First-principles data

* alpha-gallium oxide, -1.5% uniaxial strain along [1-100]: GGA-PBEsol mean ε_trans 0.474 %